Crystal & Space group & Case & Theory & Remark & Electron work function [eV] \\
\hline
Al5Ni2Pt2Rh(110) surface & No. 123 & 4.2-Å-thick slab & HSE06 & doubtful: the k-mesh, or the interpolation on it, may be too coarse & 4.91 \\
VGeO4(110) surface & No. 109 & 8.9-Å-thick slab & GGA-PBEsol & - & 5.62 \\